DFT results

Within r²SCAN+rVV10 shifted to the HSE06 gap, CsYBeSe$_3$ (#63) is found to have a refractive index at 589 nm (along a) of 2.40, a refractive index at 589 nm (along b) of 2.26 and a refractive index at 589 nm (along c) of 2.39.